First-principles data

At the RPBE on r2SCAN+rVV10 geometries level, the short-circuited MoN/wz-Al₀.₈₆Sc₀.₁₄N/MoN heterostructure (N-terminated electrodes, all layers (0001)-oriented) (8 cation layers, cation-ordered alloy with the minority species in zigzag chains, NiAs-structured MoN strained into lattice match with the film, sharp-interface monodomain model) (remark: the same calculation in r2SCAN+rVV10 missed its lab check; an electrode reconstructed; sensitive to spin; includes any change in the interface's bonding) shows a change in electron Schottky barrier height on polarization reversal (P away from minus toward the electrode) of -0.68 eV.

At the r2SCAN+rVV10 level, an F atom (in F3Si; bonded to Si; one of 2 alike) of reacted SiF4 (split into F3Si (on O and Ti) and F (on Ti)) on pristine anatase TiO₂(101) (surface concentration Γ = 0.86 nm⁻²) (remark: other products may be lower) shows a F–Si bond length of 1.56 Å and a vertical position with respect to the top non-H surface atom prior to adsorption of 2.4 Å.

At the r2SCAN+rVV10 level, the band of the antisymmetric deformation of CH3 bonded to N (mixed with the umbrella of CH3 bonded to N; 12 modes per cell) at the reacting site after the step C-H* + Hf(NMe2)4 → C-Hf(NMe2)3* + HNMe2 on diamond(111) with each topmost C atom bonded to one H atom (computational cell 0.9 nm² in area) (remark: not checked against measurements; the product may have lower forms) shows an infrared intensity I⊥ (per cell, field perpendicular to the surface plane) of 18 km/mol.

According to PBEsol on rescaled r2SCAN geometries, (100) cleavage through a layer of substitutional Ru on Cu sites in cubic Cu (Fm-3m, no. 225) (Ru areal density 3.92 nm⁻², i.e. 1 per 4 in-plane primitive cells, uncharged cell, interlayer spacing 1.79 Å at the cut) (remark: not checked against measurements; may be of another magnetic state) has a change in rigid work of separation per Ru atom relative to the pure crystal of 0.71 eV, a rigid-block cohesive strength estimated at the separation of maximum traction in r2SCAN of 27.9 GPa and a peak traction change Δσ_max/σ_max,0 relative to the pure crystal (estimated at the r²SCAN peak opening) of 12.0 %.

At the DD-PBE0 on HSE06 geometries level, the Si–Mg complex (Si_C–Mg_Si) in 4H-CSi (4H polytype, charge +1, spin 1/2, on the hexagonal site of Si and the quasi-cubic site of C, about Cs symmetry, nucleus: Si with 3 Si at 2.30 to 2.47 Å, 2 C at 2.31 to 2.33 Å and 1 Mg at 2.46 Å, part of the defect and with the most spin) (remark: this charge is never the stable one; the isotropic part lacks core polarization) shows a Si-29 contact hyperfine constant of 45.6 MHz and a silicon-29 dipolar hyperfine coupling constant (A∥ − A_iso)/2 of -21.4 MHz.

According to HSE06, a Cl atom occupying a P lattice site in zinc blende GaP (F-43m, no. 216) (neutral, Cl relaxed off-center) has a chlorine–gallium separation (2 closest Ga atoms neighbouring Cl or its initial position) of 2.37 Å and a Cl···Ga contact distance for the 3rd to 4th closest of the Ga atoms adjacent to Cl or to its site before relaxation of 2.89 Å.

According to HSE06 on r2SCAN geometries, an O atom (bonded to 2 In and 1 Ga; 3.13 Å from the defect) at an O vacancy with one H 2.3 Å away (charge -1; as H on metal; the missing O was bonded to 1 In, 2 Ga and 1 Zn; the metals nearest to the vacant site are Ga at 1.6 Å, In at 1.7 Å, Ga at 2.5 Å, Zn at 2.6 Å and In at 3.7 Å) in non-crystalline In–Ga–Zn oxide with [In]:[Ga]:[Zn] = 1:2:1 (remark: such values missed their lab check; a learned potential made the glass; metals trap two of the electrons, and in HSE06 such forms are almost never as stable as charge +1) has an electric quadrupole coupling constant C_Q of the O-17 nucleus of 4.14 MHz.

At the HSE06 level, an Y atom occupying an Al lattice site in wurtzite AlN (charge +1, spin 1/2, about Cs symmetry, nucleus: Al with 4 N at 1.86 to 1.90 Å, 5.27 Å from the atom with the most spin, mean of 2 alike) shows a quadrupole coupling constant CQ(²⁷Al) of 2.39 MHz, an EFG asymmetry (Vxx − Vyy)/Vzz of 0.72 and a local spin population from Voronoi analysis of 0.000 electrons.

At the PBEsol level, substitutional Rh in bcc Nb (remark: this method makes the host too soft in shear; a doubtful electronic state; this method missed its lab check) shows a change in defect formation energy at -1.5% volumetric strain under hydrostatic deformation of -88 meV, a change in defect formation energy at +1.5% volumetric strain under hydrostatic deformation of 87 meV, a ΔEf at -2% biaxial strain in the (110) plane of -51 meV, a ΔEf at +2% biaxial strain in the (110) plane of 77 meV, a change in defect formation energy at -1% strain under uniaxial stress along [100] of -19 meV and a change in defect formation energy at +1% strain under uniaxial stress along [100] of 17 meV.

At the HSE06 level, the Zn–Ta complex (Zn_Sn–Ta_Sn) in rutile O₂Sn (P4₂/mnm, no. 136) (charge 0, spin 1/2, about Cs symmetry, nucleus: O with 2 Sn at 2.14 to 2.17 Å and 1 Zn at 2.27 Å, with the most spin) shows a l = 1 component of the spin population in the atom's PAW sphere of 0.726 electrons.

At the DD-PBE0 on HSE06 geometries level, the Y–Ta complex (Y_Zr–Ta_Zr) in monoclinic O₂Zr (charge +1, spin 1/2, about C1 symmetry, nucleus: Zr with 7 O at 2.03 to 2.34 Å, 2.17 Å from the atom with the most spin) shows an e²qQ/h (⁹¹Zr) of 24.0 MHz and a local spin population from Voronoi analysis of -0.015 electrons.

According to DD-PBE0 on r2SCAN geometries, an additional cobalt atom in the amorphous La₂O₃ matrix (averaged over the lowest-energy site in each cell) (remark: not checked against measurements; a learned potential made the glass; this method may prefer other sites) has a trap level Et − Ev (+2/+1) of 2.75 eV.

At the HSE06-D3(BJ) on r2SCAN+rVV10 geometries level, a bilayer of BiTeCl (Te-Bi-Cl from the bottom) in AbC CbA stacking (bottom-up stacking notation, uppercase anions) (remark: not checked against measurements; sensitive to the layer spacing, which this method didn't relax) shows a ΔE vs. AbC AcB stacking of 133.04 meV per unit cell.

At the rev-vdW-DF2 level, the band of the skeletal bend at CH bonded to two C (mixed with the C-C stretch of CH bonded to two C; the highest in wavenumber of 3 such; 2 modes per cell) at the reacting site after the step N-H* + SiPh(OMe)3 → N-SiPh(OMe)2* + MeOH on β-Si3N4(0001) with 6.0 NH2 and 6.0 NH per nm² (1.5 nm² cell) (remark: such values missed their lab check in r2SCAN+rVV10; the product may have lower forms) shows an intensity-weighted band centre (harmonic) of 1011 cm-1.

According to RPBE//rev-vdW-DF2, the iridium (100) surface with adsorbed SiF (slab area 1.19 × 10⁻¹⁴ cm² per cell) (remark: lies above a mixture of thinner and denser layers in rev-vdW-DF2) has a Ē_f per adsorbate (θ = 2.5 nm⁻², zero of energy: HF(g), SiH₄(g), H₂(g)) of -3.69 eV.

According to HSE06 ΔSCF on r2SCAN+rVV10 geometries, an O atom (bonded to 3 Ga of the surface) of reacted N2O (split into N2 (with no bond to the surface) and O (on Ga)) on clean GaAs(110) (surface concentration Γ = 0.74 nm⁻²) (remark: not checked against measurements; other products may be lower) has an O 1s core-electron binding energy shift (ΔCEBE) relative to O bound to N in an isolated N₂O molecule of -6.67 eV.

According to r2SCAN+rVV10, Mg_5 cluster on the clean TiN(100) surface (without surface reaction) (remark: this method missed its lab check; a larger cell may hold a lower, longer shape; the flat form may be barely stable, or a saddle) has an energy of the heaped or upright form relative to the flat-lying form of 0.45 eV.

At the r2SCAN+rVV10 level, the band of the torsion of OH bonded to Si (one mode per cell) at the reacting site before the step O-Hf(C5H5)2Cl* + H2O → O-Hf(C5H5)2(OH)* + HCl (earlier: HfCp2Cl2 binds at O-H and loses Cl as HCl) on SiO₂(101) (α-cristobalite, 4.9 single silanols/nm²) (computational cell 1.6 nm² in area) (remark: not checked against measurements; less sure, as it couples to atoms that were held) shows an infrared intensity I⊥ (per cell, field perpendicular to the surface plane) of 0.7 km/mol.

At the RPBE//r2SCAN+rVV10 level, the removal of one surface atom as H2O(g) on SrTiO₃(001) (tetragonal, SrO-terminated), bare before adsorption of 2.5 HBr per nm² (periodic surface cell, 1.21 nm² in area) (remark: not checked against measurements; an upper bound) shows an energy of removal at the most favourable site found, using surface ligands where any are needed of 0.72 eV.

According to r2SCAN+rVV10//rev-vdW-DF2, splitting of chemisorbed HCHO into adsorbed HCO and a hydrogen adatom on Si-terminated Mo₅Si₃(110) (remark: the same calculation in rev-vdW-DF2 missed its lab check) has an activation barrier relative to the adsorbed reactant of 0.93 eV and a TS energy vs. gas-phase reactant of -1.19 eV.

At the r2SCAN level, monoclinic Ga₂O₃ (C2/m, no. 12) (β-Ga2O3 structure, b < c < a, β = 104°, uniaxial strain perpendicular to (010), in-plane lattice parameters fixed) (remark: past the first instability in r2SCAN) shows a volume change at 27% tensile strain of 27.0 %.

According to r2SCAN+rVV10, N in place of O at the 180° domain wall on (010) in polar orthorhombic (Pca21) HfO2 (with the tetragonal pattern reversed and the polar layers in register, which is locally Pbca, at -2% biaxial strain across the polar axis, charge -1, defect at (0.25, 0.75, 0.25) of the non-polar parent's cell, 3-fold O site, one defect per 52 Å² of wall, wall moving with oxygen crossing the cation plane) (remark: not checked against measurements) has a pristine-wall migration barrier for the same area of wall of 0.739 eV.

According to PBE0-D3(BJ) on r2SCAN+rVV10 geometries, one Ne atom in Sc₂O₃ glass (lowest-energy solute site in one amorphous cell, centred 2.21 Å from the nearest atom of the solute-free host, minimum solute–host separation r(Ne–Sc) = 2.28 Å) (remark: not checked against measurements; a learned potential made the glass) has an E_sol (vs. free gas, < 0 if bound) of 1.29 eV.

According to r2SCAN+rVV10 on rev-vdW-DF2 geometries, an ordered monolayer of the carboxylic acid C13H10O2 (R-COOH → RCOO* + ½ H2, R = biphenyl-4-yl) on bare Al(111) (4.84 molecules per nm², 2 per cell) (remark: this kind of calculation missed its lab check; such changes were mostly too negative; a thicker slab binds a little more weakly) has a Φ_coated − Φ_uncoated of -1.77 eV.

At the rev-vdW-DF2 level, the reaction Si2H6* → SiH3SiH2* + H* on Rh(211) precovered with 1.7 acac per nm² (1.78 nm² cell, acac: acetylacetonate) (remark: this method missed its lab check on clean surfaces' barriers; only an estimate, as no saddle converged) shows an activation barrier for the back reaction starting from separately adsorbed products of 3.81 eV and a TS energy vs. gas-phase reactant of 1.49 eV.

According to r2SCAN ΔSCF on r2SCAN+rVV10 geometries, a C atom (in C12H13Ru; bonded to H and 2 C, and to Ru of the surface; one of 2 alike) of reacted (benzene)(1,3-cyclohexadiene)ruthenium (split into C12H13Ru (on Al and Ru) and H (on Ru)) on clean RuAl(110) (surface concentration Γ = 1.00 nm⁻²) (remark: not checked against measurements; other products may be lower) has a core-level C 1s binding-energy shift (relative to C bonded to H, 2 C and Ru in gaseous Ru(C6H6)(chd), a mean over 6 such atoms, after adding the adsorbate-free surface's work function) of -1.36 eV, an initial-state part of the C 1s shift (relative to C bonded to H, 2 C and Ru in gaseous Ru(C6H6)(chd), a mean over 6 such atoms, after adding the adsorbate-free surface's work function) of 1.02 eV and a final-state (screening) part of the C 1s shift (relative to C bonded to H, 2 C and Ru in gaseous Ru(C6H6)(chd), a mean over 6 such atoms, after adding the adsorbate-free surface's work function) of -2.38 eV.

At the rev-vdW-DF2 level, the band of the rock of CH3 bonded to C (the highest in wavenumber of 3 such; one mode per cell) at the reacting site after the step O-AlMe(OiPr)* + H2O → O-Al(OH)(OiPr)* + CH4 (earlier: AlMe2(OiPr) monomer binds at O-H and loses Me as CH4) on amorphous InGaZnO₄ surface with 6.9 OH groups per nm² (computational cell 1.2 nm² in area) (remark: such values missed their lab check in r2SCAN+rVV10; one small patch, and a learned potential made the glass; the product may have lower forms) shows a wave number (harmonic) of 1162 cm-1.

At the optB86b-vdW level, a 4-layer stack of GaSe in AbbA CaaC AccA CaaC stacking (sites lettered from the bottom, anions in capitals) (remark: not checked against measurements; sensitive to the choice of valence shells) shows a Δz between the facing atomic planes of layers 1 and 2 (bottom layer = 1) of 3.207 Å, a Δz between the facing atomic planes of layers 2 and 3 (bottom layer = 1) of 3.241 Å and a Δz between the facing atomic planes of layers 3 and 4 (bottom layer = 1) of 3.249 Å.

At the LDA level, polar orthorhombic (Pca21) ZrO2 with Lu on 6.25% of the cation sites and compensating vacancies on 1.56% of the O sites ((001) film at -2% biaxial strain, one quasi-random Zr30Lu2O63 cell, uniform polarization reversal with oxygen crossing the cation planes, through Pbcm) (remark: the same calculation in r2SCAN+rVV10 missed its lab check; real films switch at far lower fields) shows an intrinsic coercive field for forward switching, from the steepest slope of the energy path of 18.5 MV/cm and a theoretical intrinsic coercivity from the steepest slope of the polarization-reversal path, backward of 17.4 MV/cm.

According to r2SCAN, a Si dangling bond (two O neighbors and one Si neighbor) near the interface between SiO₂ and Si₀.₇₅Ge₀.₂₅(110) pseudomorphically strained to Si (1.4 Å into the amorphous SiO2 from interface 1, total charge 0, reaction: Si-H + NH3 → Si-NH2 + H2) (remark: one path at one site in one model; an end point may not be fully relaxed; not checked against measurements) has an energy of the initial state with respect to a lone neutral passivated site and a free NH₃ molecule of 0.23 eV and a final-state energy relative to the isolated neutral passivated site and gas-phase NH₃ of 0.20 eV.

According to PBEsol on r2SCAN geometries, Os dissolved in hexagonal CMo (P-6m2, no. 187) (Δμi ≤ 0 and vacancy E_f ≥ 0 as the only bounds on the rich limits, no limits from other compounds) (remark: the same calculation in r2SCAN missed its lab check; this route is in doubt) has a Q (V_C mechanism, equilibrium, Mo-rich, from the most stable site) of 9.78 eV and an equilibrium activation energy for diffusion by the C vacancy mechanism, relative to its most stable site (C-rich limit) of 11.13 eV.

According to transition-state theory with Eckart tunneling on ωB97M-V//ωB97X-D3(BJ), the gas-phase reaction MoH2Cp2 + cyclo[NHSiH2NHSiH2] → MoH(cyclo[NSiH2NHSiH2])Cp2 + H2 (second reactant: a molecular model of a silazane ring of two Si; surface modeled: silicon nitride) (remark: not checked against measurements; a structure keeps a stray imaginary mode) has a common logarithm of the high-pressure limiting rate coefficient in cm³ molecule⁻¹ s⁻¹ at 100 °C of -48.0, a common logarithm of the high-pressure limiting rate coefficient in cm³ molecule⁻¹ s⁻¹ at 200 °C of -41.1, a common logarithm of the high-pressure limiting rate coefficient in cm³ molecule⁻¹ s⁻¹ at 300 °C of -36.5 and a common logarithm of the high-pressure limiting rate coefficient in cm³ molecule⁻¹ s⁻¹ at 400 °C of -33.2.